crystal & space group & case & functional & result \\
\hline
BiSbTe3 & - & sheet & HSE06@PBE & ionization energy 5.4 eV \\
TiWCo$_4$ & F$\bar{4}$3m, no. 216 & - & EAM (force field) & shear modulus (Hill average) 75.80 GPa; Young's modulus (Hill average) 201.2 GPa; elastic constant C11 273.3 GPa; elastic constant C12 154.1 GPa; elastic constant C44 89.05 GPa \\
Nb$_2$MoRu$_9$ & P4/mmm, no. 123 & ε$_{biax}$ = -3% in the (110) plane & r2SCAN & lattice constant a 3.844 Å; lattice constant c 11.26 Å; density 11.91 g/cm³; mean distance to the nearest neighbour 2.645 Å; shortest distance from Mo to its first shell of neighbours 2.645 Å; longest distance from Mo to its first shell of neighbours 2.790 Å \\
trihafnium tetranitride & Fd$\bar{3}$m, no. 227 & - & PBE & hole mass (harmonic mean over directions) 0.630 m_e \\